Calculated properties

## [Sn(NH₃)(OH)(H₂O)₂]⁺ dissolved in water, seesaw, singlet
ωB97M-V/SMD//B3LYP-D4 with 12 explicit outer waters results
Σq_IAO(outer H2O): 0.16 e

## [Ni(H₃SiO₄)(H₂O)₅]⁺ dissolved in water, octahedral, triplet, ligand bound by 1 O, protonated at O ×3; ligand, in any protonation state: silicate
ωB97M-V/SMD//B3LYP-D4 with 12 explicit outer waters results
Σq_IAO(outer H2O): 0.38 e